{"formula": "YAG (Y3Al5O12)", "sg": "Ia-3d", "case": "Gd on Y's site", "xc": "DD-RSH-CAM", "distance from the Gd atom to its nearest neighbour, O (charge 0) [Å]": 2.34, "displacement of the Gd atom from the lattice site (charge 0) [Å]": 0.00}